Calculated properties

## BiCu4Ag4Sb3 (No. 215)
hybrid DFT (HSE06) results
incompressibility: 77 GPa

## ZnCuIrBa (No. 160)
DFT-PBEsol results
remark: without LO-TO splitting
top zone-centre optical mode: 233 cm⁻¹

## PdPtAg2 (F222)
r2SCAN+D3(BJ) results
density of electronic states g(E) within roughly 0.4 eV on either side of the Fermi level: 0.653 states/eV per atom
E_mix (ref. PdAg and PtAg, both I41/amd): 0.099 meV/atom

## orthorhombic tridymite (silica) (No. 20)
hybrid DFT (HSE06) results
computed VBM–CBM gap: 7.38 eV
measured: SiO2 (phase not stated): band gap = 9.0 eV (indirect)

## Co2ZrCa (No. 123), using the CaZrIr2 cell parameters
DFT (r2SCAN) results
average nearest-neighbor distance: 2.813 Å
average nearest-neighbor distance at the 13-coordinate Co site: 3.016 Å

## Li2YAlO4 (I-42m)
GW (G0W0@PBEsol) results
computed VBM–CBM gap: 7.14 eV

## Mg2GeZnO4 (No. 25)
G0W0+BSE results
index of refraction at 589 nm (excitons included): 2.364

## InCsTe2 (No. 5)
DFT-PBEsol results
conduction-band effective mass: 0.94 m0